Computed values

BEEF-vdW gives monoclinic Y$_2$Si$_2$S$_7$ (No. 12) a conduction-band effective mass of 0.44 m₀. r²SCAN+D4 gives tetragonal AlInCaTe$_4$ (No. 125) a conduction-band effective mass of 0.22 m₀.